Computed values

GGA-PBEsol run on SnGe3 (space group Imm2) finished: formation energy per atom = 0.07 eV atom⁻¹
GGA-PBEsol run on CdAg2GeTeSe3 (space group Cm) finished: formation energy per atom = -0.21 eV atom⁻¹
r²SCAN run on Nb3AgO8 (space group C2/c) finished: formation energy per atom = -2.56 eV atom⁻¹
r²SCAN run on CuHf5 (space group P4/mmm) finished: formation energy per atom = -0.02 eV atom⁻¹
GGA-PBEsol run on Ba2ZnIn (space group P4/mmm) finished: formation energy per atom = -0.27 eV atom⁻¹
PET-OMAD-S (machine-learned potential) run on Zn4HgS3Se2 (space group R3m) finished: formation energy per atom = -0.62 eV atom⁻¹
GGA-PBEsol run on Rh3Zr2Y (space group P4/mmm) finished: formation energy per atom = -0.78 eV atom⁻¹
RPA@r2SCAN run on Rb2SnH6 (space group Fm-3m) finished: formation energy per atom = -0.04 eV atom⁻¹
HSE run on W3Ti (space group Immm) finished: formation energy per atom = -0.03 eV atom⁻¹
MS-PBEl run on WRb2OCl5 (space group I4mm) (remark: doubtful: it includes the strain energy of another functional's geometry) finished: formation energy per atom = -1.52 eV atom⁻¹
r²SCAN run on In3AlCa2O8 (space group Pm) finished: formation energy per atom = -2.42 eV atom⁻¹
vdW-DF3-opt1 run on Al3GaP3As (space group R3m) finished: formation energy per atom = -0.56 eV atom⁻¹
HSE run on ZnSc3 (space group I4/mmm) (remark: doubtful: it relaxed to a cell whose proportions differ from the given one's by over 8%) finished: formation energy per atom = -0.06 eV atom⁻¹
HSE run on AlIn3P2As2 (space group Amm2) finished: formation energy per atom = -0.41 eV atom⁻¹
SCAN run on Cu2RhTa (space group I4/mmm) finished: formation energy per atom = -0.18 eV atom⁻¹
GGA-PBEsol run on Al3In2Sb4As (space group R3m) finished: formation energy per atom = -0.12 eV atom⁻¹
r2SCAN+D3(BJ)-ATM run on WZr2N (space group P63/mmc) finished: formation energy per atom = -0.72 eV atom⁻¹
AM05 run on Pt3Nb (space group Pm-3m) finished: formation energy per atom = -0.51 eV atom⁻¹
DFT-LDA run on Mg2RhAl3 (space group P63/mmc) (remark: doubtful: it includes the strain energy of another functional's geometry) finished: formation energy per atom = -0.44 eV atom⁻¹
r2SCAN+D3(BJ) run on Ga2Mg2O5 (space group R3m) finished: formation energy per atom = -2.43 eV atom⁻¹
SevenNet-l3i5 (machine-learned potential) run on CuRu (space group Pmma) finished: formation energy per atom = 0.35 eV atom⁻¹
MS1 run on SnBaF4 (space group P4/mmm) finished: formation energy per atom = -2.99 eV atom⁻¹
TM run on VNaTe3 (space group C2221) finished: formation energy per atom = -0.41 eV atom⁻¹
r²SCAN run on Hg8S5Te3 (space group P3m1) finished: formation energy per atom = -0.18 eV atom⁻¹
vdW-DF3-opt2 run on AlZnCuBa (space group R3m) finished: formation energy per atom = -0.24 eV atom⁻¹
DFT-LDA run on SrPdZn4 (space group F-43m) (remark: doubtful: it includes the strain energy of another functional's geometry) finished: formation energy per atom = -0.28 eV atom⁻¹
GGA-PBEsol run on ZnY3Mg2 (space group P-3m1) finished: formation energy per atom = -0.16 eV atom⁻¹
r2SCAN+D3(BJ)+SOC run on AlMoSb (space group I4mm) finished: formation energy per atom = -0.18 eV atom⁻¹
HSE run on Nb4Zr (space group C2/m) finished: formation energy per atom = 0.08 eV atom⁻¹
OFR2 run on SnInAgMg (space group Cm) finished: formation energy per atom = -0.04 eV atom⁻¹
GGA-PBEsol run on YZrAs (space group P4/nmm) finished: formation energy per atom = -1.07 eV atom⁻¹
r²SCAN run on Ag4LiH5 (space group I4/m) finished: formation energy per atom = 0.15 eV atom⁻¹